Calculated properties

HSE06 hybrid DFT gives the Ga4BAs4Sb (11-20) surface (No. 160) (3.9 Å thick film) an ionization energy of 5.73 eV.

HISS predicts that the (10-10) surface plane of CdCo2F6 (cadmium cobalt fluoride) (No. 162) (13.4 Å thick film) has an ionization energy of 8.13 eV.

BLYP predicts that a nanosheet of Bi2STeI2 (remark: doubtful) has an ionization energy of 5.91 eV.

GGA-PBEsol gives the (11-20) surface plane of BaTlSb (barium thallium antimonide) (No. 186) (9.7 Å thick film) an ionization energy of 3.47 eV.